Simulation summary

clean Ga-adatom GaN(0001)-(2×2) surface, reaction CH4(g) → CH3* + H* (dissociative adsorption; CH3 goes to the Ga rest atom and H to the Ga adatom) at an adatom and the nearest rest atom (bare Ga and bare Ga), 1.05 nm² cell by r2SCAN+rVV10 => zero-point correction to the activation barrier (from the adsorbed state) -0.15 eV, zero-point correction to the transition-state energy (relative to the separated reactants) -0.13 eV, zero-point correction to the adsorption energy before reaction 0.03 eV, zero-point correction to the reaction energy (from the separated reactants to the product) -0.03 eV
interstitial H in amorphous Ga-Zn-O with an Ga/Zn atomic ratio of 1/5, 150-atom sample no. 1 by HISS + transition-state theory with r2SCAN prefactors (remark: a learned potential made the glass; the activation energy is too high, to judge by measurements; the highest saddle's energy is only estimated) => log10 of the defect's diffusivity in cm²/s (at 100 °C, Fermi level at the conduction band minimum, with trapping at charge -1) -20.4, log10 of the defect's diffusivity in cm²/s (at 200 °C, Fermi level at the conduction band minimum, with trapping at charge -1) -16.4, log10 of the defect's diffusivity in cm²/s (at 300 °C, Fermi level at the conduction band minimum, with trapping at charge -1) -13.7, log10 of the defect's diffusivity in cm²/s (at 400 °C, Fermi level at the conduction band minimum, with trapping at charge -1) -11.9